Simulation summary

When a two-dimensional structure of tetragonal Ca₂FeO₃Br (space group P4/nmm) (1 monolayer) is calculated with r2SCAN+rVV10 (remark: not the ground state), the DOS within ~0.2 eV of EF is 0.085 states/eV per atom, the spin polarization around the Fermi energy is -25.47 % and the maximum spin magnetic moment on a single atom is 3.753 μB.